DFT results

## C14H8ClCuN5O4 in Cc
hybrid DFT (HSE06) results
calculated E_gap: 3.48 eV

## NiRu2Pt in Pmm2
DFT (r2SCAN) results
mean Bader charge on nickel atoms: 0.20 e
mean Bader charge on ruthenium atoms: 0.14 e
mean Bader charge on platinum atoms: -0.48 e

## HfTi2SnC in P4/mmm
DFT (r2SCAN) results
plasma energy ħω_p: 1.68 eV
Fermi velocity v_F (rms): 2.26 ×10⁵ m/s
resistivity–mean free path product (ρλ): 42.6 ×10⁻¹⁶ Ω m²
ħω_p,min: 1.47 eV
maximum plasma frequency: 1.78 eV
ρλ product along the best axis: 37.4 ×10⁻¹⁶ Ω m²

## LaNiPdSnAs in P4/nmm
DFT (r2SCAN) results
palladium 4d occupation number per atom: 9.3
normalized first moment of the occupied Pd 4d projected density of states about E_F: -3.10 eV
tin 5s occupation number per atom: 1.4
normalized first moment of the occupied Sn 5s projected density of states about E_F: -7.69 eV
tin 5p occupation number per atom: 2.8
normalized first moment of the occupied Sn 5p projected density of states about E_F: -2.63 eV